DFT results

Calculations on Ag4ClI3 [P3m1] (+1% uniaxial strain along [11-20]) with r2SCAN+D3(BJ) yield a computed smallest valence-to-conduction band gap at the same k-point of 1.489 eV.

In experiments on unstrained Sc2O3 (Ia-3), the band gap is 5.7 eV. With DFT-PBE, we obtain for Sc₂O₃ [R3m] (+1% uniaxial strain along [1-100]) a computed smallest valence-to-conduction band gap at the same k-point of 3.606 eV.